Simulation summary

1. Ta2CuAl in Pmmm: GGA-PBE (remark: doubtful) mean Fermi velocity 3.704 10⁵ m/s
2. Cu2Ni in I4/mmm: WC mean Fermi velocity 4.374 10⁵ m/s
3. Ag in Im-3m: r²SCAN mean Fermi velocity 14.40 10⁵ m/s
4. L12 Fe3Ga: GGA-PBEsol mean Fermi velocity 2.763 10⁵ m/s, largest spin moment on one atom 2.373 μB [measured: Fe3Ga (Fm-3m): ordered moment 2.18 μB (for Fe, 298 K, site D)]
5. Heusler FeCo2Ge: GGA-PBE mean Fermi velocity 2.697 10⁵ m/s, largest spin moment on one atom 2.802 μB
6. ordered W0.5Mo0.5N in Pmm2: revTPSS mean Fermi velocity 5.368 10⁵ m/s
7. hexagonal close-packed Rh, -1% [0001] uniaxial strain: GGA-PBE (remark: doubtful) mean Fermi velocity 3.621 10⁵ m/s, energy relative to the unstrained cell 1.129 meV/atom
8. omega-Nb in P6/mmm: r²SCAN mean Fermi velocity 4.925 10⁵ m/s
9. AuIn in R-3m: GGA-PBEsol (remark: doubtful) mean Fermi velocity 12.92 10⁵ m/s
10. CuGa in P4/mmm: GGA-PBE (remark: doubtful) mean Fermi velocity 10.29 10⁵ m/s
11. PbSnNCl in R3m: PBE+D3 (remark: doubtful) mean Fermi velocity 4.774 10⁵ m/s
12. NiAg in P4/mmm: r²SCAN mean Fermi velocity 3.353 10⁵ m/s, largest spin moment on one atom 0.467 μB